Computed values

1. KNa2BO3 [Pmmn], Ag substituting for Na, 1 in 8: DFT-HSE06 calculated max. energy gap near EF 3.950 eV, calculated HOMO-LUMO energy gap ΔEHL 3.950 eV
2. intermetallic Fe2PtAu(110) slab [P4/mmm], d_slab = 7.6 Å: DFT (LDA) (remark: doubtful: it includes the strain energy of another functional's geometry) E_surf 2.3 J m-2
3. GaHRbSb [P3m1], Si atom occupying a Sb lattice site, 1 out of 9: r²SCAN+D3(BJ) calculated max. energy gap near EF 1.127 eV, calculated HOMO-LUMO energy gap ΔEHL 0.000 eV
4. titanium niobium germanide TiNb4Ge3 [I4/mcm], (101) surface plane, d_slab = 9.0 Å: DFT-PBEsol workfunction 4.1 eV
5. copper titanium oxide CuTiO3 [P-1], F atom occupying an O lattice site (site 3 of 3), 1 out of 18: N12 (remark: doubtful) net spin magnetisation per cell 0.308 μB, maximum site-projected spin moment 0.470 μB
6. Ta2Mo2Se5Te3 [P3m1], neutral Ta-on-Mo antisite (next to 6 Se), 36-atom cell, from the pure elements: rVV10 ΔEf -0.6 eV
7. Sc2Rh4Pt2B [I4/mmm]: HSEsol density of states within about 0.4 eV of the Fermi energy 0.523 states/eV per atom
8. beta′-MoO3, Ir atom occupying a Mo lattice site (site 1 of 2), 1 out of 8: DFT-r2SCAN (remark: doubtful) substitution energy E_sub 6.7 eV
9. La2Ir2ZnPd [C2/m]: PET-OMAD-S (machine-learned potential) bulk modulus B 130 GPa
10. intermetallic Y3Au5 [P-62m]: OFR2 density of states within about 0.4 eV of the Fermi energy 0.604 states/eV per atom
11. niobium tungsten sulfide NbWS4 [P1]: r²SCAN-L density of states within about 0.4 eV of the Fermi energy 0.458 states/eV per atom
12. GdTlSe2 [R-3m], (11-20) surface, 8.3 Å film: DFT-HSE06 net magnetization 1.8 Bohr magnetons per atom
13. rubidium chromium selenide RbCrSe2 [R-3m], (11-20) surface plane, d_slab = 3.8 Å: mBEEF (remark: doubtful: it includes the strain energy of another functional's geometry) E_surf 0.2 J m-2
14. intermetallic Nb14VPt [P4/mmm], Ti atom occupying a Nb lattice site (site 1 of 5), 1 out of 28: DFT-HSE06 density of states within about 0.4 eV of the Fermi energy 0.897 states/eV per atom
15. actinium thallium selenide AcTlSe2 [R-3m], (11-20) surface plane, d_slab = 9.0 Å: DFT-HSE06 calculated minimum vertical band gap 2.478 eV
16. intermetallic PdSn(10-10) slab [P6_3/mmc], d_slab = 7.1 Å: PET-MAD-S 1.6 (machine-learned potential) (remark: doubtful: the cell isn't fully relaxed) E_surf 1.0 J m-2
17. scandium carbide Sc8C5 [C2/m], neutral C monovacancy (site 2 of 3), 26-atom simulation cell: r²SCAN+D3(BJ)-ATM density of states within about 0.4 eV of the Fermi energy 0.662 states/eV per atom
18. intermetallic La3NiCu3(100) slab [C2/m], d_slab = 10.0 Å: PET-OMat-S (machine-learned potential) E_surf 0.9 J m-2
19. intermetallic Zn12In [I4/mmm], Ga atom occupying a Zn lattice site (site 3 of 3), 4.17% Ga-doped: DFT-r2SCAN relative variation of the volume per atom 1.311 %
20. calcium nickel silicide CaNiSi2 [Cmcm], (001) surface plane, d_slab = 3.9 Å: mBEEF (remark: doubtful: it includes the strain energy of another functional's geometry) E_surf 1.3 J m-2
21. tetragonal CsO2 [I4/mmm], (001) surface, 7.1 Å film: CHGNet 0.3.0 (machine-learned potential) E_surf 0.1 J m-2
22. bismuth sulfide Bi2S3 [P-1], neutral S monovacancy (4-fold site), supercell of 30 atoms, under sulfur-rich conditions: DFT (LDA) (remark: doubtful: it includes the strain energy of another functional's geometry) ΔEf 1.8 eV
23. Hf3S7Se3Sn2 [P3m1], As atom occupying a Se lattice site (site 3 of 3), 1 out of 9: B3PW91 (remark: doubtful: the k-mesh, or the interpolation on it, may be too coarse) net spin magnetisation per cell 0.000 μB, maximum site-projected spin moment 0.000 μB
24. intermetallic Y2IrNi(010) slab [Amm2], d_slab = 11.6 Å: DFT-PBEsol E_surf 1.5 J m-2